HSE06 ΔSCF gives an O atom (bonded to 3 Hf at 2.09 to 2.17 Å; 4.8 Å from the defect's centre; 3.3 Å into the amorphous HfO2 from the SiO2/HfO2 interface nearest the channel's upper face) at an O vacancy (charge 0; 2.7 Å into the amorphous HfO2 from the SiO2/HfO2 interface nearest the channel's upper face) in a stack of HfO$_2$/SiO$_2$/(001) Si heterostructure (remark: atoms' shifts narrowly missed their lab check; one small model of the interface) a core-level O 1s binding-energy shift (relative to the same atom without the defect) of -0.03 eV.

PBE0-D3(BJ)//ωB97X-D3(BJ) gives the gas-phase ion-pair formation e⁻ + Sc(NEtMe)2(OH) → Sc(NEtMe)(OH)⁻ (rearranged) + NEtMe⁺ (rearranged) + e⁻ (remark: not checked against measurements) a thermochemical threshold energy at 0 K of 8.27 eV.

ωB97X-D3(BJ) gives gaseous Nb(tBu)F4⁻ (doublet, anion of: (tert-butyl)tetrafluoroniobium) a zero-point energy of 3.488 eV.

optB88-vdW//rev-vdW-DF2 predicts that TaI5 adsorbed on Si-terminated TaSi2(10-12) precovered with 11.8 Si per nm² (1.53 nm² cell) (remark: the same calculation in rev-vdW-DF2 missed its lab check on clean surfaces; an adsorbed state may be short-lived) has an adsorption energy (negative if bound) of -2.07 eV.